Calculations on the reaction CH3NCH* → CH3N* + CH* on Al/Rh-terminated RhAl(110) with rev-vdW-DF2 yield a breaking C-N bond distance at the TS of 2.04 Å, a modulus of the imaginary harmonic frequency of the transition structure on a rigid slab of 338 cm⁻¹, a net charge on the adsorbate at the saddle point (Bader partitioning) of -1.56 e and a ΔE_ZPE‡ for the forward reaction of -0.09 eV.
With HSE06-D3(BJ)//r2SCAN+rVV10, we obtain for the reaction Si-H* + GaEt3 → Si-GaEt2* + C2H6 (ligand exchange on a hydrogen-ended surface) on H-saturated Si(100)-2×1 (two H per dimer, one on each Si) (1.18 nm² cell) (remark: its k-points omit Γ, so the gap may be too wide) a calculated thin-slab band gap including surface states before the reaction of 2.12 eV, a position of the slab's highest filled level on the vacuum scale prior to the reaction step of -5.50 eV, an E_LUMO of the slab vs. vacuum (before the step) of -3.38 eV, a calculated band gap E_g of the thin slab with surface states at the transition-state geometry of 2.12 eV, a calculated E_gap (thin slab, incl. surface states, after reaction, any gas product removed) of 2.12 eV and an E_HOMO (slab, vs. vacuum, after reaction, any gas product removed) of -5.22 eV.
Calculations on an EtCp adlayer on Al/Ni-terminated NiAl(110) (1.64 nm² cell) with rev-vdW-DF2 yield a work function at a coverage of 0.6 per nm² of 4.30 eV, a Δq_Bader per adsorbate (mean, negative for electron gain) at 0.6 nm⁻² of -0.89 e, a work function at a coverage of 1.2 per nm² of 3.81 eV, a Δq_Bader per adsorbate (mean, negative for electron gain) at 1.2 nm⁻² of -0.92 e, a work function at a coverage of 1.8 per nm² of 3.79 eV and a Δq_Bader per adsorbate (mean, negative for electron gain) at 1.8 nm⁻² of -0.60 e.
Calculations on the SiF₃-NHSiH₃ + H₃O⁺ acid hydrolysis reaction in water (Si–N cleavage, silicon nitride cluster model) (3 further explicit waters, etchant at 1 mol/L, associative path) with ωB97M-V/C-PCM//B3LYP-D4 (remark: this method missed its lab check; a structure keeps a stray imaginary mode; probably too high, as the hydronium must stay beside the bond) yield a ΔG(separated reactants → adduct Int2) at 25 °C of 14.1 kJ mol⁻¹.
With ωB97M(2) with measured sublimation enthalpies and rev-vdW-DF2's formation energy of the solid, we obtain for the reaction W((CH3)3CN)2(N(CH3)2)2(g) + Si2H6(g) → WSi2(s) + 2 CH3C(CH2)CH3(g) + 2 CH3NCH2(g) + 2 H2(g) + 2 NH3(g) (remark: the same calculation in ωB97M-V missed its lab check) a change in enthalpy on reaction, ΔH, at 298 K of 1.25 eV.
Calculations on the carbon–lutetium neutral-atom pair in isolation (lowest electronic state found, head-on collision, by centre-of-mass energy) with scalar-relativistic CCSD(T) (remark: not checked against measurements) yield a classical turning point at 3000 eV of 0.2871 Å.
With rev-vdW-DF2//r2SCAN+rVV10, we obtain for the reaction C3H8(g) → CH(CH3)2* + H* (dissociative adsorption; CH(CH3)2 goes to the Si atom and H to the C atom) at an atom of a step's edge and a top atom bonded to it (bare C and bare Si) on stepped (0001) surface of 4H-SiC (bilayer step height), all other surface sites capped by H (2.62 nm² cell) (remark: r2SCAN+rVV10 missed its lab check on barriers) an activation barrier relative to the adsorbed state of 1.17 eV, an E_TS − E(separated reactants) of 0.79 eV, a reverse barrier height E_b,rev of 3.35 eV and an energetic span of the reaction path (largest rise from any state to a later one) of 1.17 eV.
Calculations on an O atom (in C7H5CoO2; bonded to C) of reacted CoCp(CO)2 (inserted into a surface Si-O bond) on dried amorphous SiO2, with strained, exposed Si and 1.4 free OH per nm² (coverage 0.69 per nm²) with PBEsol ΔSCF on r2SCAN+rVV10 geometries (remark: not checked against measurements; one small patch, and a learned potential made the glass; the surface is metastable, as it has a lower form; other products may be lower) yield a core-level O 1s binding-energy shift (relative to O bonded to C in gaseous CoCp(CO)2) of -1.81 eV.
Calculations on the reaction Mg* + 2 F* + HCOOH(g) → Mg vacancy + MgF(HCOO)(g) + HF(g) at a top Mg atom (originally bonded to 5 F) on (110) MgF₂ (1.58 nm² cell) with HSE06-D3(BJ)//r2SCAN+rVV10 (remark: r2SCAN+rVV10 missed its lab check on which materials etch) yield an overall reaction energy per atom removed of 5.49 eV.
With DD-PBE0, we obtain for an O vacancy holding two H in amorphous In-Ga-Zn oxide (In:Ga:Zn = 5:1:3) (mean over sites, Fermi level at the conduction band minimum, against ½O2 and ½H2) (remark: a learned potential made the glass; not checked against measurements) a defect formation energy E^f[X^q] for q = +2 of 2.35 eV and a defect formation energy E^f[X^q] for q = 0 of 3.60 eV.
Calculations on F on O's site in amorphous In-Ga-Zn oxide (In:Ga:Zn = 2:3:1) with DD-PBE0 (remark: a learned potential made the glass; not checked against measurements) yield an O vacancy filling energy standard deviation across sites (½F₂ as the source, initial charge 0, final charge +1, Fermi energy at the CBM) of 0.50 eV and an O vacancy filling energy standard deviation across sites (½F₂ as the source, initial charge +2, final charge +1, Fermi energy at the CBM) of 0.49 eV.
Calculations on ruthenium aluminide(2 1 0) surface in Pm3̄m, #221 (unreconstructed, vicinal to (110), lowest-energy edge termination in PBEsol at midway chemical potentials, whose least coordinated atom is Al with 8 neighbours, with 0.5 more Al atoms per period than the crystal and its terraces would have) with r2SCAN+rVV10 on rescaled PBEsol geometries (remark: not checked against measurements) yield a work function φ of 4.38 eV.